Computed values

At the HSE level, Cs₃Ag₂Br (space group P4/mmm) (in the unit cell of Cs₃Ag₂I) shows a calculated smallest direct gap of 1.362 eV.

According to HSE, PdNi2AgSn2 (space group Cmmm) has an elastic Debye temperature of 263.6 K.